Relaxed structures from a DFT study of interstitial He at the C core of the basal 30° Shockley partial in SiC (P63mc)

They can include metastable forms and reference structures, such as a clean host or a free molecule. Learned potentials proposed many of the starting structures, and made any amorphous part.

The defect in the dipole's cell (C448HeSi448, charge -2), relaxed in r2SCAN:
897
Lattice="19.1785 -20.1684 -0.681 18.2296 20.1684 0.7312 0 0 12.3107" pbc="T T T"
Si 11.889 0.246 0.05
Si 20.819 -2.2 0.132
C 15.437 -0.334 0.071
C 17.263 -17.958 0.192
Si 20.83 -17.333 0.196
C 20.9 -5.355 0.241
Si 19.106 -4.729 0.227
C 19.058 -2.835 0.157
C 24.433 -2.801 0.184
Si 15.505 -2.223 0.182
Si 26.208 -2.139 0.196
C 15.549 -15.436 0.285
C 20.882 -15.441 0.25
Si 19.111 -14.81 0.26
C 19.139 -12.914 0.29
C 24.502 -12.93 0.315
Si 15.584 -12.289 0.323
Si 20.925 -12.292 0.292
C 15.594 -10.408 0.322
C 20.932 -10.399 0.302
Si 17.37 -9.774 0.3
Si 22.714 -9.766 0.324
C 17.367 -7.883 0.282
C 22.707 -7.863 0.317
Si 15.586 -7.263 0.295
Si 20.919 -7.246 0.283
C 15.574 -5.383 0.266
Si 13.791 -4.764 0.303
Si 24.473 -4.698 0.278
C 13.77 -2.88 0.259
C 13.804 -12.906 0.363
C 10.257 -10.394 0.426
C 26.288 -10.406 0.386
Si 12.037 -9.776 0.373
C 12.036 -7.901 0.352
Si 10.252 -7.29 0.411
Si 26.285 -7.215 0.393
C 10.251 -5.434 0.41
C 26.281 -5.301 0.359
Si 10.273 -2.328 0.353
Si 28.071 -9.773 0.453
C 28.067 -7.857 0.478
Si 8.486 -4.779 0.5
Si 29.895 -4.701 0.544
C 8.493 -2.906 0.55
C 31.672 -5.352 0.597
C 29.938 -2.803 0.603
C 3.207 -2.847 0.665
Si 4.989 -2.219 0.652
Si 31.752 -2.193 0.69
C 5.027 -0.327 0.743
Si 8.704 0.202 0.692
C 31.877 -0.298 0.836
Si 3.302 0.312 0.773
Si 35.415 0.32 0.838
Si 30.141 0.343 0.91
C 3.412 2.204 0.875
Si 7.057 2.767 0.947
C 8.852 2.101 1.006
C 30.2 2.241 1.025
Si 33.736 2.845 0.961
C 7.091 4.677 1.001
Si 5.307 5.33 0.968
Si 7.114 7.853 1.043
Si 28.479 2.971 1.141
Si 10.7 5.287 1.127
Si 32.015 5.374 1.069
C 10.692 7.21 1.126
C 28.49 4.826 1.162
Si 26.709 5.421 1.24
C 26.708 7.296 1.231
Si 12.473 7.848 1.208
Si 28.487 7.906 1.172
C 12.465 9.753 1.217
Si 24.928 10.402 1.227
C 24.929 12.28 1.223
Si 12.472 12.92 1.249
C 25 2.251 1.315
Si 12.536 2.787 1.349
C 12.506 4.69 1.255
C 23.183 4.752 1.322
Si 16.076 5.346 1.329
Si 21.404 5.372 1.343
C 16.054 7.246 1.285
C 21.385 7.264 1.31
Si 17.828 7.874 1.305
Si 23.154 7.898 1.284
C 17.819 9.765 1.293
C 23.15 9.776 1.266
Si 14.249 10.387 1.263
Si 19.597 10.399 1.293
C 14.253 12.29 1.283
C 19.603 12.291 1.3
Si 17.828 12.914 1.309
Si 23.16 12.911 1.269
C 17.85 14.803 1.34
C 23.171 14.789 1.3
Si 16.08 15.437 1.339
Si 21.41 15.432 1.337
Si 25.074 0.352 1.437
C 14.361 2.19 1.415
C 19.712 2.215 1.428
Si 17.92 2.834 1.428
Si 23.224 2.864 1.372
C 17.869 4.726 1.359
C 16.127 17.332 1.401
Si 17.918 17.963 1.418
C 23.346 -0.298 1.527
Si 19.809 0.319 1.536
C 17.991 19.858 1.497
C 12.761 -0.359 1.633
C 18.066 -0.321 1.578
Si 14.492 0.29 1.575
C 19.922 -17.959 1.721
Si 18.163 -17.33 1.739
C 16.4 -2.847 1.73
C 21.733 -2.824 1.694
Si 18.151 -2.21 1.685
Si 23.502 -2.183 1.688
C 18.211 -15.44 1.793
Si 16.444 -14.806 1.824
Si 21.791 -14.816 1.798
C 21.816 -12.916 1.829
Si 18.251 -12.291 1.834
C 18.26 -10.403 1.839
Si 20.039 -9.769 1.838
C 14.703 -7.891 1.843
C 20.032 -7.873 1.824
Si 18.248 -7.253 1.815
C 18.229 -5.366 1.778
C 23.583 -5.336 1.819
Si 16.441 -4.738 1.79
Si 21.783 -4.719 1.774
C 27.207 -2.723 1.816
Si 12.848 -2.245 1.782
C 16.469 -12.914 1.854
Si 12.923 -12.274 1.913
Si 23.608 -12.299 1.852
C 12.929 -10.4 1.905
C 23.61 -10.399 1.869
Si 14.705 -9.774 1.865
Si 25.394 -9.764 1.915
C 25.388 -7.85 1.92
Si 12.922 -7.274 1.879
Si 23.598 -7.233 1.861
C 12.917 -5.407 1.859
Si 11.14 -4.786 1.921
Si 27.191 -4.657 1.904
C 11.129 -2.926 1.896
Si 9.365 -9.771 1.974
C 9.363 -7.9 1.961
Si 7.591 -7.269 2.022
Si 28.966 -7.227 2.034
C 7.596 -5.401 2.045
C 28.975 -5.32 2.051
Si 5.838 -4.746 2.105
Si 7.643 -2.236 2.123
Si 29.051 -2.161 2.144
Si 32.581 -4.724 2.16
C 5.857 -2.863 2.162
C 32.629 -2.827 2.228
Si 2.345 -2.208 2.218
C 7.683 -0.359 2.203
Si 34.429 -2.203 2.267
C 2.404 -0.314 2.297
Si 0.659 0.318 2.318
Si 5.966 0.287 2.278
Si 27.635 0.55 2.347
C 34.515 -0.307 2.367
Si 32.759 0.328 2.402
C 6.106 2.179 2.448
Si 4.34 2.82 2.433
C 29.273 -0.295 2.454
C 32.841 2.218 2.496
C 4.388 4.715 2.49
Si 9.8 2.702 2.62
Si 31.09 2.861 2.566
C 9.796 4.641 2.629
C 31.123 4.749 2.614
Si 8.007 5.296 2.563
C 8.008 7.217 2.587
C 27.62 2.368 2.705
Si 29.369 5.419 2.693
C 29.376 7.294 2.702
Si 9.794 7.842 2.655
C 9.787 9.753 2.681
Si 11.569 10.388 2.747
Si 25.852 2.918 2.824
C 25.828 4.79 2.798
Si 13.392 5.323 2.804
Si 24.054 5.398 2.845
C 13.376 7.23 2.763
C 24.044 7.281 2.821
Si 15.153 7.862 2.812
Si 20.494 7.884 2.846
Si 25.818 7.906 2.777
C 15.144 9.758 2.808
C 20.487 9.77 2.83
C 25.816 9.776 2.758
Si 16.925 10.392 2.83
Si 22.263 10.404 2.81
C 11.569 12.299 2.773
C 16.931 12.29 2.843
C 22.268 12.29 2.812
Si 15.153 12.913 2.831
Si 20.497 12.916 2.84
C 11.641 2.159 2.878
C 22.36 2.229 2.93
C 15.193 4.712 2.869
C 20.529 4.736 2.894
Si 18.745 5.359 2.891
C 18.722 7.255 2.851
C 15.176 14.806 2.863
C 20.514 14.8 2.872
Si 18.749 15.435 2.889
C 18.788 17.328 2.947
C 26.056 -0.248 2.99
Si 22.448 0.334 3.046
C 17.043 2.205 2.976
Si 15.236 2.817 2.951
Si 20.578 2.847 2.953
C 15.401 -0.331 3.138
C 20.705 -0.312 3.093
Si 11.792 0.251 3.134
Si 17.143 0.308 3.094
C 19.054 -2.835 3.238
Si 20.815 -2.2 3.212
C 10.194 -0.487 3.183
C 17.264 -17.958 3.269
Si 20.833 -17.334 3.273
C 20.883 -15.442 3.327
Si 19.112 -14.81 3.337
C 15.565 -5.376 3.342
C 20.898 -5.355 3.32
Si 19.104 -4.729 3.306
C 13.743 -2.863 3.328
C 24.45 -2.789 3.261
Si 15.484 -2.219 3.256
Si 26.236 -2.119 3.28
C 15.55 -15.435 3.362
C 13.805 -12.905 3.441
C 19.139 -12.914 3.368
C 24.5 -12.927 3.393
Si 15.584 -12.288 3.401
Si 20.925 -12.292 3.369
C 15.593 -10.406 3.4
C 20.932 -10.399 3.38
Si 17.368 -9.771 3.378
Si 22.714 -9.766 3.401
C 12.035 -7.893 3.43
C 17.363 -7.88 3.359
C 22.706 -7.864 3.395
Si 15.581 -7.258 3.373
Si 20.918 -7.245 3.361
C 26.283 -5.301 3.434
Si 13.779 -4.749 3.379
Si 24.48 -4.692 3.355
Si 10.24 -2.256 3.444
C 10.257 -10.39 3.504
C 26.288 -10.405 3.463
Si 12.036 -9.77 3.45
Si 28.071 -9.773 3.529
Si 10.255 -7.273 3.484
Si 26.286 -7.215 3.469
C 10.253 -5.411 3.481
C 28.067 -7.857 3.555
Si 8.485 -4.768 3.577
Si 29.893 -4.702 3.626
C 8.481 -2.906 3.628
C 31.671 -5.352 3.675
C 3.214 -2.845 3.74
C 29.934 -2.805 3.693
Si 5 -2.218 3.723
Si 31.747 -2.189 3.775
C 5.051 -0.326 3.805
Si 8.668 0.224 3.772
Si 3.316 0.311 3.844
C 31.857 -0.295 3.933
Si 35.419 0.32 3.917
Si 30.1 0.351 4.005
C 3.417 2.203 3.95
Si 7.051 2.779 4.022
Si 33.737 2.845 4.038
Si 5.304 5.333 4.045
C 8.829 2.122 4.084
C 30.203 2.239 4.109
C 7.084 4.686 4.078
Si 32.017 5.375 4.146
Si 7.113 7.854 4.12
Si 28.474 2.928 4.228
C 28.485 4.802 4.244
Si 10.698 5.286 4.202
C 10.691 7.21 4.203
Si 28.487 7.909 4.25
C 12.503 4.688 4.335
Si 26.712 5.416 4.318
C 26.709 7.294 4.309
Si 12.472 7.846 4.286
C 12.465 9.752 4.295
C 23.151 9.777 4.343
Si 14.248 10.386 4.34
Si 24.928 10.405 4.304
C 24.93 12.282 4.299
Si 12.472 12.92 4.326
Si 23.161 12.914 4.346
C 25 2.261 4.389
Si 12.527 2.781 4.427
Si 23.225 2.866 4.446
C 17.866 4.724 4.437
C 23.183 4.753 4.399
Si 16.073 5.344 4.407
Si 21.405 5.373 4.42
C 16.053 7.244 4.363
C 21.385 7.265 4.387
Si 17.827 7.874 4.383
Si 23.154 7.899 4.361
C 17.818 9.764 4.371
Si 19.597 10.399 4.371
C 14.253 12.289 4.36
C 19.603 12.291 4.378
Si 17.828 12.914 4.387
C 17.851 14.803 4.419
C 23.174 14.792 4.376
Si 16.081 15.436 4.417
Si 21.413 15.433 4.414
Si 25.114 0.369 4.497
C 14.355 2.191 4.496
C 19.708 2.215 4.506
Si 17.914 2.832 4.505
C 16.128 17.332 4.478
Si 17.92 17.963 4.497
C 23.366 -0.29 4.586
Si 19.797 0.318 4.614
C 17.994 19.858 4.577
C 12.756 -0.348 4.723
C 18.047 -0.321 4.654
Si 14.472 0.291 4.66
C 19.927 -17.96 4.799
Si 18.165 -17.331 4.817
C 16.385 -2.843 4.806
C 21.737 -2.821 4.768
Si 18.14 -2.21 4.761
Si 23.506 -2.175 4.761
C 18.212 -15.441 4.871
Si 16.445 -14.806 4.901
Si 21.79 -14.815 4.876
C 16.469 -12.914 4.932
C 21.816 -12.915 4.906
Si 18.251 -12.29 4.912
Si 23.606 -12.297 4.929
C 18.259 -10.402 4.916
C 23.61 -10.397 4.947
Si 14.704 -9.771 4.942
Si 20.038 -9.769 4.915
C 14.7 -7.888 4.921
C 20.03 -7.873 4.901
Si 18.245 -7.251 4.892
Si 23.598 -7.233 4.937
C 12.912 -5.398 4.937
C 18.224 -5.365 4.856
C 23.584 -5.336 4.893
Si 16.433 -4.734 4.867
Si 21.785 -4.718 4.85
C 27.198 -2.733 4.897
Si 12.827 -2.23 4.863
Si 12.923 -12.272 4.989
C 12.928 -10.397 4.982
Si 25.394 -9.763 4.992
C 9.367 -7.889 5.037
C 25.389 -7.849 4.998
Si 12.92 -7.266 4.956
Si 11.134 -4.769 5.002
Si 27.189 -4.66 4.982
C 11.113 -2.923 4.987
Si 9.367 -9.764 5.051
Si 7.592 -7.266 5.099
Si 28.965 -7.229 5.112
C 7.596 -5.399 5.122
C 28.973 -5.324 5.13
Si 5.839 -4.745 5.182
Si 32.582 -4.726 5.237
C 5.855 -2.862 5.241
Si 7.639 -2.236 5.197
Si 29.021 -2.15 5.223
C 32.634 -2.83 5.303
Si 2.354 -2.208 5.296
Si 34.432 -2.203 5.344
C 7.66 -0.356 5.28
C 2.423 -0.313 5.377
C 34.522 -0.308 5.441
Si 0.669 0.316 5.397
Si 5.96 0.293 5.356
C 29.16 -0.264 5.515
Si 32.771 0.329 5.471
C 6.1 2.185 5.524
Si 4.338 2.823 5.509
C 32.845 2.219 5.573
Si 31.095 2.863 5.64
C 4.386 4.718 5.567
Si 8.003 5.301 5.64
Si 9.785 2.713 5.693
C 9.793 4.649 5.707
C 31.125 4.75 5.69
C 8.007 7.221 5.665
Si 9.793 7.842 5.732
C 27.591 2.372 5.778
Si 29.371 5.422 5.762
C 13.375 7.228 5.841
C 29.377 7.296 5.776
C 9.787 9.754 5.759
C 25.817 9.78 5.835
Si 11.569 10.388 5.824
Si 25.838 2.929 5.899
C 15.19 4.711 5.949
C 25.822 4.797 5.877
Si 13.389 5.318 5.882
Si 24.051 5.402 5.922
C 18.723 7.255 5.928
C 24.043 7.285 5.898
Si 15.152 7.861 5.89
Si 20.494 7.885 5.924
Si 25.818 7.908 5.853
C 15.144 9.757 5.885
C 20.487 9.77 5.908
Si 16.925 10.392 5.907
Si 22.264 10.405 5.887
C 11.569 12.299 5.851
C 16.931 12.289 5.921
C 22.269 12.292 5.889
Si 15.153 12.913 5.909
Si 20.498 12.917 5.917
C 15.178 14.805 5.94
C 20.517 14.802 5.949
C 25.949 -0.286 6.046
C 11.624 2.156 5.962
C 22.363 2.229 6.006
Si 15.23 2.814 6.03
Si 20.58 2.846 6.029
C 20.531 4.735 5.97
Si 18.746 5.359 5.967
Si 18.751 15.436 5.967
C 18.793 17.33 6.025
Si 22.459 0.334 6.113
Si 27.59 0.553 6.141
C 17.038 2.205 6.056
C 15.384 -0.331 6.228
C 20.712 -0.313 6.163
Si 11.765 0.244 6.225
Si 17.132 0.308 6.177
C 17.265 -17.958 6.347
C 19.055 -2.835 6.31
C 24.434 -2.802 6.339
Si 15.473 -2.217 6.338
Si 20.817 -2.2 6.286
Si 20.835 -17.336 6.351
C 15.549 -15.436 6.44
C 20.884 -15.443 6.405
Si 19.113 -14.811 6.415
C 19.139 -12.915 6.445
Si 20.925 -12.292 6.447
C 17.361 -7.879 6.437
Si 20.918 -7.245 6.438
C 15.559 -5.373 6.421
C 20.899 -5.355 6.396
Si 19.104 -4.729 6.381
Si 24.474 -4.698 6.433
C 13.726 -2.855 6.414
Si 26.208 -2.139 6.352
C 10.19 -0.497 6.423
C 13.805 -12.905 6.518
C 24.498 -12.924 6.471
Si 15.584 -12.287 6.478
C 15.592 -10.404 6.477
C 20.932 -10.399 6.457
C 26.287 -10.404 6.541
Si 12.036 -9.768 6.528
Si 17.368 -9.771 6.456
Si 22.714 -9.765 6.479
C 12.033 -7.89 6.507
C 22.707 -7.862 6.472
Si 15.578 -7.255 6.45
Si 26.285 -7.215 6.548
C 26.281 -5.301 6.514
Si 13.771 -4.742 6.458
Si 10.227 -2.253 6.545
C 10.258 -10.391 6.58
Si 28.071 -9.772 6.607
C 28.067 -7.857 6.633
Si 10.255 -7.266 6.565
C 10.253 -5.399 6.569
Si 8.482 -4.767 6.655
Si 29.895 -4.701 6.699
C 8.471 -2.907 6.711
C 31.672 -5.352 6.752
C 3.22 -2.843 6.821
C 29.938 -2.803 6.759
Si 5.009 -2.218 6.805
Si 31.752 -2.193 6.845
Si 8.632 0.229 6.807
C 5.079 -0.325 6.901
Si 3.332 0.31 6.93
C 31.876 -0.298 6.992
Si 35.417 0.32 6.994
C 3.421 2.202 7.03
Si 30.14 0.343 7.065
Si 7.044 2.79 7.097
Si 33.737 2.844 7.117
Si 5.301 5.337 7.122
C 8.811 2.14 7.155
C 30.2 2.241 7.18
C 7.079 4.694 7.156
Si 32.016 5.375 7.224
Si 7.111 7.856 7.197
Si 28.479 2.972 7.297
C 28.49 4.826 7.317
Si 10.697 5.289 7.277
C 10.69 7.211 7.281
Si 28.488 7.908 7.326
C 12.499 4.681 7.417
Si 26.71 5.422 7.395
C 16.054 7.245 7.44
C 26.709 7.298 7.386
Si 12.472 7.848 7.363
Si 23.155 7.899 7.439
C 12.465 9.753 7.373
C 17.819 9.764 7.448
C 23.151 9.777 7.421
Si 14.248 10.387 7.418
Si 19.597 10.399 7.448
Si 24.928 10.405 7.382
C 14.253 12.29 7.438
C 24.93 12.283 7.377
Si 12.472 12.92 7.404
Si 23.162 12.915 7.424
C 25 2.252 7.47
Si 12.518 2.769 7.51
Si 23.225 2.865 7.526
C 17.868 4.725 7.513
C 23.184 4.753 7.477
Si 16.075 5.345 7.483
Si 21.405 5.373 7.497
C 21.385 7.265 7.465
Si 17.828 7.874 7.46
C 19.603 12.292 7.455
Si 17.828 12.914 7.464
C 17.851 14.804 7.495
C 23.176 14.794 7.455
Si 16.081 15.437 7.495
Si 21.415 15.434 7.492
Si 25.074 0.352 7.591
C 14.348 2.188 7.578
C 19.711 2.215 7.582
Si 17.918 2.833 7.58
C 16.128 17.332 7.556
Si 17.921 17.963 7.574
C 18.061 -0.323 7.722
C 23.346 -0.298 7.68
Si 19.806 0.319 7.685
C 17.994 19.858 7.653
C 21.734 -2.824 7.847
Si 18.146 -2.21 7.834
Si 23.502 -2.183 7.843
Si 14.457 0.289 7.757
C 19.926 -17.96 7.876
Si 18.165 -17.33 7.894
C 18.212 -15.44 7.949
C 18.227 -5.366 7.932
Si 16.437 -4.737 7.941
Si 21.783 -4.719 7.928
C 16.393 -2.847 7.877
C 12.708 -0.348 7.865
Si 16.445 -14.806 7.978
Si 21.791 -14.816 7.954
C 16.47 -12.914 8.008
C 21.816 -12.916 7.984
Si 18.251 -12.29 7.989
Si 23.606 -12.296 8.007
C 18.26 -10.403 7.993
C 23.609 -10.397 8.025
Si 14.703 -9.771 8.02
Si 20.038 -9.769 7.993
C 14.698 -7.886 7.999
C 20.031 -7.873 7.978
Si 12.916 -7.264 8.034
Si 18.247 -7.252 7.969
Si 23.598 -7.233 8.016
C 12.903 -5.391 8.017
C 23.583 -5.336 7.974
C 27.207 -2.723 7.971
Si 12.823 -2.229 7.962
Si 12.923 -12.273 8.067
C 12.928 -10.399 8.058
Si 9.366 -9.768 8.126
Si 25.394 -9.764 8.07
C 9.364 -7.896 8.111
C 25.388 -7.849 8.076
Si 11.123 -4.758 8.101
Si 27.191 -4.657 8.059
C 11.086 -2.88 8.122
Si 7.592 -7.269 8.177
Si 28.966 -7.227 8.19
C 7.597 -5.401 8.203
C 28.975 -5.319 8.206
Si 5.841 -4.744 8.263
Si 32.581 -4.724 8.315
C 5.865 -2.858 8.328
Si 7.655 -2.241 8.286
Si 29.05 -2.161 8.299
C 32.629 -2.827 8.383
Si 2.351 -2.208 8.372
Si 34.429 -2.203 8.422
C 7.752 -0.353 8.411
C 2.417 -0.314 8.45
He 10.063 0.565 8.397
C 34.514 -0.307 8.521
Si 0.667 0.317 8.472
Si 6.003 0.287 8.458
Si 27.635 0.55 8.502
C 29.272 -0.295 8.609
Si 32.759 0.328 8.557
C 6.109 2.182 8.607
Si 4.34 2.819 8.589
C 4.387 4.716 8.646
C 32.841 2.218 8.651
Si 31.09 2.861 8.721
Si 7.997 5.308 8.718
C 8.006 7.224 8.743
Si 9.771 2.747 8.782
C 9.79 4.66 8.79
C 31.123 4.749 8.769
Si 29.369 5.419 8.848
Si 9.793 7.844 8.811
C 9.787 9.754 8.836
C 27.62 2.368 8.86
C 13.377 7.231 8.917
C 29.376 7.294 8.857
Si 25.818 7.907 8.931
C 25.816 9.778 8.913
Si 11.569 10.389 8.902
C 11.569 12.299 8.928
Si 25.852 2.918 8.979
C 15.195 4.713 9.024
C 20.53 4.736 9.048
C 25.828 4.79 8.952
Si 13.394 5.324 8.956
Si 18.746 5.359 9.044
Si 24.054 5.398 8.999
C 18.723 7.255 9.005
C 24.044 7.282 8.976
Si 15.154 7.862 8.967
Si 20.494 7.885 9.001
C 15.145 9.758 8.963
C 20.487 9.77 8.985
Si 16.926 10.393 8.985
Si 22.264 10.405 8.964
C 16.931 12.29 8.998
C 22.268 12.291 8.966
Si 15.153 12.913 8.986
Si 20.498 12.917 8.995
C 15.176 14.806 9.018
C 20.516 14.802 9.026
Si 18.751 15.436 9.044
C 26.056 -0.248 9.145
C 11.624 2.149 9.071
C 17.047 2.206 9.13
C 22.361 2.229 9.084
Si 15.241 2.818 9.102
Si 20.579 2.847 9.106
C 18.792 17.329 9.101
C 20.706 -0.312 9.243
Si 17.16 0.309 9.243
Si 22.448 0.334 9.199
C 15.429 -0.335 9.287
C 17.264 -17.958 9.424
Si 20.833 -17.335 9.429
C 19.056 -2.836 9.387
C 24.45 -2.789 9.416
Si 15.496 -2.223 9.408
Si 20.816 -2.2 9.364
Si 26.236 -2.119 9.435
C 15.55 -15.435 9.517
C 20.883 -15.442 9.483
Si 19.112 -14.81 9.493
C 19.139 -12.914 9.523
C 24.498 -12.925 9.548
Si 20.925 -12.292 9.524
C 20.932 -10.399 9.535
Si 17.369 -9.773 9.533
C 17.365 -7.882 9.514
Si 15.584 -7.261 9.528
Si 20.919 -7.246 9.516
C 15.569 -5.381 9.497
C 20.899 -5.355 9.474
Si 13.785 -4.759 9.532
Si 19.105 -4.73 9.459
Si 24.48 -4.692 9.51
C 13.757 -2.874 9.482
Si 11.83 0.239 9.475
C 13.805 -12.906 9.595
Si 15.584 -12.289 9.555
C 15.593 -10.407 9.553
C 26.288 -10.405 9.619
Si 12.037 -9.774 9.604
Si 22.714 -9.766 9.557
C 12.035 -7.898 9.585
C 22.707 -7.864 9.55
Si 10.252 -7.286 9.638
Si 26.286 -7.215 9.624
C 10.248 -5.428 9.645
C 26.283 -5.301 9.59
C 10.256 -10.392 9.657
Si 28.071 -9.772 9.685
C 28.067 -7.857 9.71
Si 8.481 -4.783 9.74
Si 10.242 -2.316 9.749
C 31.671 -5.352 9.83
Si 29.893 -4.702 9.781
C 8.476 -2.913 9.808
C 29.934 -2.805 9.849
C 3.213 -2.845 9.897
Si 4.998 -2.218 9.882
Si 31.746 -2.189 9.93
C 5.059 -0.325 9.969
Si 8.578 0.244 10.048
Si 3.319 0.31 10
C 31.856 -0.295 10.088
Si 35.418 0.32 10.069
C 3.418 2.203 10.108
Si 30.1 0.351 10.16
C 8.812 2.135 10.25
Si 7.035 2.793 10.184
Si 33.737 2.845 10.193
C 7.08 4.694 10.235
Si 5.3 5.338 10.201
C 30.203 2.239 10.264
Si 32.017 5.374 10.301
Si 7.112 7.855 10.277
C 10.23 -0.511 10.363
Si 28.474 2.928 10.383
C 28.485 4.802 10.399
Si 10.702 5.293 10.36
C 10.692 7.213 10.36
Si 12.474 7.849 10.44
Si 28.487 7.908 10.404
C 25 2.261 10.544
C 12.509 4.695 10.491
Si 26.711 5.416 10.473
C 16.054 7.246 10.517
C 21.385 7.265 10.542
C 26.709 7.294 10.464
Si 17.828 7.874 10.538
Si 23.154 7.898 10.516
C 12.465 9.753 10.45
C 17.819 9.765 10.526
C 23.15 9.776 10.498
Si 14.249 10.387 10.495
Si 19.597 10.399 10.526
Si 24.928 10.403 10.459
C 14.253 12.29 10.515
C 19.603 12.292 10.533
C 24.929 12.281 10.455
Si 12.472 12.92 10.482
Si 17.828 12.914 10.542
Si 23.161 12.913 10.501
C 23.173 14.792 10.531
Si 12.543 2.796 10.583
Si 23.225 2.866 10.601
C 17.869 4.725 10.591
C 23.183 4.753 10.554
Si 16.077 5.346 10.56
Si 21.404 5.373 10.575
C 17.851 14.803 10.573
Si 16.081 15.436 10.572
Si 21.412 15.433 10.57
C 16.128 17.332 10.632
Si 17.92 17.963 10.65
C 23.366 -0.29 10.741
Si 25.113 0.369 10.652
C 14.37 2.19 10.651
C 19.713 2.215 10.66
Si 17.921 2.834 10.658
C 17.993 19.858 10.727
C 18.064 -0.321 10.805
Si 14.555 0.291 10.815
Si 19.807 0.319 10.767
C 21.737 -2.821 10.923
Si 18.151 -2.21 10.914
Si 23.506 -2.175 10.915
C 12.875 -0.38 10.911
C 19.924 -17.96 10.954
Si 18.163 -17.33 10.972
C 18.211 -15.44 11.027
Si 21.789 -14.815 11.033
Si 18.248 -7.254 11.047
C 18.229 -5.367 11.01
C 23.584 -5.336 11.048
Si 16.441 -4.739 11.02
Si 21.784 -4.718 11.005
C 16.4 -2.848 10.957
Si 12.882 -2.273 11.032
Si 16.444 -14.806 11.056
C 16.469 -12.914 11.086
C 21.816 -12.915 11.062
Si 12.924 -12.275 11.144
Si 18.251 -12.291 11.067
Si 23.607 -12.298 11.086
C 12.93 -10.401 11.136
C 18.26 -10.404 11.071
C 23.61 -10.398 11.103
Si 14.708 -9.778 11.097
Si 20.039 -9.769 11.071
Si 25.394 -9.764 11.148
C 14.709 -7.899 11.076
C 20.032 -7.874 11.056
Si 12.931 -7.288 11.112
Si 23.598 -7.233 11.092
C 12.933 -5.428 11.093
Si 27.189 -4.66 11.137
C 27.198 -2.733 11.052
Si 9.365 -9.772 11.206
C 9.363 -7.901 11.191
C 25.389 -7.849 11.153
Si 11.156 -4.84 11.167
C 11.175 -3.018 11.171
Si 7.59 -7.272 11.256
Si 28.965 -7.229 11.268
C 7.592 -5.404 11.282
C 28.973 -5.323 11.285
Si 5.833 -4.751 11.341
Si 32.582 -4.726 11.392
C 5.843 -2.869 11.404
Si 7.613 -2.246 11.37
Si 29.021 -2.15 11.378
C 32.634 -2.83 11.458
Si 2.347 -2.208 11.45
Si 34.432 -2.203 11.498
C 7.62 -0.361 11.506
C 2.41 -0.313 11.525
Si 0.661 0.317 11.549
Si 5.932 0.294 11.544
C 34.522 -0.307 11.595
Si 32.771 0.329 11.626
C 29.16 -0.264 11.67
C 6.096 2.184 11.687
C 32.845 2.219 11.728
Si 4.333 2.825 11.67
C 4.385 4.718 11.724
Si 31.095 2.863 11.795
C 31.125 4.75 11.845
Si 8.006 5.299 11.797
C 8.009 7.218 11.82
C 27.591 2.372 11.933
Si 9.8 2.716 11.853
C 9.799 4.645 11.864
Si 29.37 5.421 11.918
C 29.376 7.295 11.931
Si 9.794 7.843 11.889
C 9.787 9.754 11.914
C 25.822 4.797 12.032
Si 13.397 5.328 12.037
C 13.378 7.233 11.996
Si 15.155 7.864 12.045
Si 25.817 7.905 12.009
C 15.145 9.759 12.04
C 25.815 9.776 11.99
Si 11.57 10.389 11.98
Si 22.263 10.404 12.042
C 11.569 12.299 12.006
C 22.268 12.291 12.044
C 10.263 -0.535 12.066
C 11.65 2.147 12.112
Si 25.837 2.929 12.054
C 15.196 4.715 12.103
C 20.531 4.735 12.126
Si 18.746 5.359 12.123
Si 24.051 5.401 12.077
C 18.723 7.255 12.084
C 24.042 7.283 12.053
Si 20.494 7.884 12.079
C 20.487 9.77 12.063
Si 16.926 10.393 12.062
C 16.932 12.29 12.076
Si 15.153 12.913 12.064
Si 20.497 12.916 12.072
C 15.178 14.805 12.095
C 20.515 14.801 12.104
Si 18.749 15.436 12.122
C 25.949 -0.286 12.202
C 17.05 2.206 12.21
C 22.364 2.229 12.162
Si 15.245 2.82 12.184
Si 20.581 2.846 12.185
C 18.789 17.329 12.179
C 20.714 -0.312 12.322
Si 17.166 0.309 12.334
Si 22.46 0.335 12.269
Si 27.589 0.553 12.296
